Calculated properties

We ran hybrid DFT (HSE06) on Li2TlSbBr6 [R-3] and found that its calculated largest gap near E_F is 3.136 eV and its calculated HOMO-LUMO energy gap ΔE_HL is 3.136 eV.

We ran vdW-DF2 on a two-dimensional (2D) nanosheet of Br2 H1 La1 [P6_3/mmc, #194] (2-layer stack) and found that its ionization energy is 7.35 eV.

We ran PET-OMat-S (machine-learned potential) on NiAgBi2 [P-3m1] and found that its enthalpy of formation is 0.02 eV/atom.

When a Mg_{Sn} center in Ru1 Sn2 [I4/mcm, #140] (1 in every 16 substituted) is calculated with hybrid DFT (HSE06), the density of electronic states g(E) within roughly 0.4 eV on either side of the Fermi level is 0.468 states/eV per atom.

When SrCaSiGeN2 [Pm] is calculated with hybrid DFT (HSE06), the density of electronic states g(E) within roughly 0.4 eV on either side of the Fermi level is 0.157 states/eV per atom.

We ran DFT (r2SCAN) on a S_{Br} center (2-fold site) in Br3 Pb1 Tl1 [Cmcm, #63] (1 in every 18 substituted) and found that its energy of substitution is 2.38 eV.

When NaAsS2 [C2/c] is calculated with MACE-MPA-0 (machine-learned potential) (remark: without LO-TO splitting), the highest phonon wavenumber at q = 0 (without LO–TO splitting) is 323 cm^-1.

We ran AM05 on a Sc_{Ti} center in Fe4 Mn1 Ti1 [F-43m, #216] (1 in every 4 substituted) (remark: doubtful: it includes the strain energy of another functional's geometry) and found that its energy of substitution is 0.31 eV.

We ran DFT (r2SCAN) on Ba2 Co1 N2 [C2/m, #12] and found that its density of electronic states g(E) within roughly 0.2 eV on either side of the Fermi level is 0.389 states/eV per atom, its spin polarisation near the Fermi level is -44.47 % and its largest local spin magnetic moment μ_spin is 1.037 μ_B.

We ran HSE06+D3(BJ) on Hf2 S8 Sn1 Ti1 [C2/m, #12] and found that its calculated direct gap E_g,dir is 1.408 eV.

When SrReF6 [Fm-3m] is calculated with DFT (PBEsol), the modulus of rigidity (Hill average) is 18.50 GPa, the modulus of elasticity (Hill average) is 49.70 GPa, the elastic stiffness c11 is 136.9 GPa, the elastic stiffness c12 is 10.85 GPa, the elastic stiffness c44 is 5.41 GPa and the largest local spin magnetic moment μ_spin is 1.704 μ_B.

When a neutral Pb_{Se} center in Mg1 Pb1 S1 Se1 [P-6m2, #187] (32-atom host supercell) is calculated with optB88-vdW (remark: doubtful), the total spin moment per cell is 0.002 μ_B and the largest local spin magnetic moment μ_spin is 0.001 μ_B.